Simulation summary

formula; space group; case; method; WF [eV]
W2Pt4Ni3; C2/m; (001) surface, 15.1 Å film; HSE06; 5.03
YScPd2 (110) surface; #123; film thickness 4.7 Å; PBEsol; 3.21